We ran r2SCAN+SOC on the (111) face of Y₆Al₂N (space group Fm3̄m) (5.5 Å film) and found that its density of states within about 0.2 eV of the Fermi energy is 1.215 states/eV per atom.
When the (001) face of SrIrO₄ (space group C2/c) (7.6 Å film) is calculated with DFT-PBEsol, the density of states within about 0.2 eV of the Fermi energy is 0.695 states/eV per atom.